Simulation summary

fluorinated anatase TiO2(101) surface bearing 10.3 F per nm², reaction Ti* + 4 F* + HCl(g) → Ti vacancy + TiF3Cl(g) + HF(g) at a top Ti atom (originally bonded to 4 O and 2 F), 1.16 nm² surface cell; r2SCAN+rVV10 (remark: this method missed its lab check on which materials etch); overall energy of reaction per atom etched 3.82 eV
Al_4 cluster on the clean GaN(10-10) surface, no chemical reaction with the support; PBEsol (remark: the same calculation in r2SCAN+rVV10 missed its lab check); energy of the heaped or upright form less the flat-lying form 1.76 eV
hydroxylated w-ZnO(0001) with a bridging OH density of 5.6 nm⁻², band of the Mo-O stretch of O bonded to Mo (one mode per cell) at the reacting site after the step O-H* + MoO2Cl2 → O-MoO2Cl* + HCl, cell area 1.1 nm²; rev-vdW-DF2 (remark: the slab has an unscreened polarization field; the product may have lower forms); average length of the bonds undergoing the stretching vibration 1.702 Å
monoclinic zirconium oxide, La diffusing interstitially, path: the lowest for long-range travel along one line, charge +3; r2SCAN (remark: not checked against measurements); diffusion energy barrier 1.90 eV
B at the Σ9 (221)[1-10] symmetric tilt grain boundary in fcc Ir, one solute atom per 0.89 nm²; r2SCAN (remark: not checked against measurements); E(solute at its most stable site on either fracture surface) − E(solute on an interstitial site in bulk Ir) -1.74 eV
NiSi in Pnma, C on Si's site; r2SCAN (remark: not checked against measurements); ΔEf relative to the most stable C site (Ni-rich limit set by E_f = 0 for a native defect) 0.00 eV; ΔEf relative to the most stable C site (Si-rich limit set by E_f = 0 for a native defect) 2.96 eV; ΔEf relative to the most stable C site (midpoint chemical potentials) 0.86 eV
gas-phase reaction Al(N(CH3)2)2(EtCp) → Al(cyclo[C(CH2)CHCHCHCH])(N(CH3)2)2 + CH3; a collision-limit estimate on CCSD(T)//PBE0-D3(BJ) with Lindemann falloff (remark: not checked against measurements); decadic logarithm of the maximum rate coefficient in s⁻¹ at 300 °C in 100 Pa of N2 -9.4
reaction cyclo[C(CH2CH3)CH2CHCHCHCH]* → PhEt* + H* on Mo(111), PhEt: ethylbenzene; rev-vdW-DF2 (remark: this method missed its lab check); reaction barrier measured from the adsorbed reactant 0.32 eV
amorphous GaZnO_x (Ga/Zn = 5/1), O atom (neighbours Ga at 1.81 Å (which has 3 O), Ga at 1.88 Å (4 O), Ga at 1.97 Å (5 O); 1.96 Å from the defect) at an O vacancy holding one H (charge 0; as H on metal; the missing O was bonded to 3 Ga; nearest metals Ga at 1.6 Å, Ga at 1.7 Å, Ga at 1.9 Å, Zn at 3.2 Å and Ga at 3.3 Å); LAK on r2SCAN geometries (remark: a learned potential made the glass; this form is never the stable one in HSE06); l = 0 component of the spin population in the atom's PAW augmentation sphere 0.005 electrons; p-orbital spin population in the atom's PAW sphere 0.082 electrons
gas-phase reaction e + CrO2F2 → CrOF2 + O⁺ + 2e; r2SCAN-D4//ωB97X-D3(BJ) (remark: not checked against measurements; the double hybrid and the other functionals disagree); thermochemical threshold at 0 K 18.47 eV
bare RuAl(110), surface Ru atom (bonded to H, 6 Al and 4 Ru; level with the adsorbate-free surface's top heavy atom; one of 3 alike) beside reacted SiH3(NEt2) (split into C4H11NSi (on Al and Ru) and 2 × H (on Ru)), coverage 1.00 per nm²; PBEsol ΔSCF on r2SCAN+rVV10 geometries (remark: its lab check passed, but had no case like this; other products may be lower); Ru 3d5/2 binding energy shift relative to the substrate peak -0.03 eV
e + AlH2(C2H3) → AlH2⁻ + C2H3 (dissociative attachment, gas phase); r2SCAN-D4//ωB97X-D3(BJ) (remark: not checked against measurements); thermochemical threshold at 0 K 2.66 eV
single gas-phase pair of neutral Cl and W atoms, unrestricted formalism, lowest electronic state obtained; scalar-relativistic ωB97M-V (remark: unlike r2SCAN's); number of spin-up minus spin-down electrons with the atoms 1.4 Å apart 3; number of spin-up minus spin-down electrons with the atoms 1.8 Å apart 3
amorphous WO3 with 4.1 × 10¹⁴ OH/cm² (model of W native oxide), reaction [C5H13O2Si]* + Ru(tmm)(CO)3 → [C5H13O2Si]Ru(tmm)(CO)2* + CO (Ru(tmm)(CO)3 = tricarbonyl(trimethylenemethane)ruthenium) at a full inhibitor layer of trimethoxy(propyl)silane (bound by Si(nPr)(OMe)3 + H* → SiC5H13O2* + CH4O; 2.0 per nm²), less one molecule per cell,, 10 Pa gas pressure, 1.46 nm² cell; transition-state theory on r2SCAN+rVV10 (remark: not checked against measurements; an unconfirmed saddle; one patch of a glass that a learned potential made; with estimated vibrations); log10 of the forward prefactor in s⁻¹ at 250 °C, with the adsorbed state as the initial state 12.7; log10(k/s⁻¹) from the adsorbed state at 250 °C -6.6
(Bi, F) co-doped rutile TiO2 with 1 Bi replacing Ti and 1 F replacing O in 8 formula units, T = 0 K, single domain, strain fixed at the zero-stress geometry, most favorable configuration found, SG Cm, ideal rutile cell axes, a ≤ b; PBEsol (remark: the same calculation in r2SCAN+rVV10 missed its lab check; undoped rutile TiO2 comes out much too soft); large-signal permittivity along c over ±1 MV/cm 60.1; field-induced polarization at 1 MV/cm along c (stiffer field polarity) 5.15 μC/cm²; charged energy density at 1 MV/cm along c, in the less polarisable sense 2.56 J/cm³; P(1 MV/cm) − P(0) along c in the softer sense 5.32 μC/cm²; volumetric energy density stored on charging to 1 MV/cm along c with the softer bias polarity 2.67 J/cm³
a-SiO2 with a surface OH coverage of 4.1 per nm², tricarbonyl(trimethylenemethane)ruthenium adsorbed on a full inhibitor layer of butanoic acid (bound by nPrCOOH + OH* → C4H7O2* + H2O; 3.4 per nm²), less one molecule per cell,, 1.45 nm² supercell; transition-state theory on r2SCAN+rVV10 (remark: not checked against measurements; one patch of a glass that a learned potential made; the slab has a lower form; with estimated vibrations); Arrhenius desorption activation energy of the intact molecule at 250 °C 0.51 eV; log₁₀ of the Arrhenius prefactor for desorption of the intact molecule, in s⁻¹, at 250 °C 17.6; decadic logarithm of the molecular desorption rate constant in s⁻¹ at 150 °C 11.4; decadic logarithm of the molecular desorption rate constant in s⁻¹ at 250 °C 12.6